First-principles data

Ru7Nb3O20 (Cmm2) by r²SCAN => decomposition energy (negative if stable) 35 meV atom⁻¹, DOS at EF 0.27 per eV per atom